First-principles data

r²SCAN ΔSCF on r²SCAN+rVV10 geometries predicts that a surface Zr atom (bonded to 6 O, and to O of the adsorbate; 1.4 Å below the adsorbate-free surface's top heavy atom; one of 3 alike) beside intact adsorbed dicobalt hexacarbonyl tert-butylacetylene on bare monoclinic ZrO2(-111) (coverage 0.75 per nm²) (remark: its lab check passed, but had no case like this; at best metastable, as a reacted form is lower; less sure for a transition metal in a compound) has an initial-state part of BE(Zr 3d5/2) − BE(substrate Zr 3d5/2) of 0.05 eV.
r²SCAN+rVV10 on rev-vdW-DF2 geometries predicts that an ordered monolayer of the phosphonic acid C18H39O3P (R-PO(OH)2 → RPO3H* + ½ H2, R = octadecyl) on pristine Ir(111) (5.24 molecules per nm², 1 per cell) (remark: not checked against measurements) has a surface work function prior to functionalisation of 5.64 eV.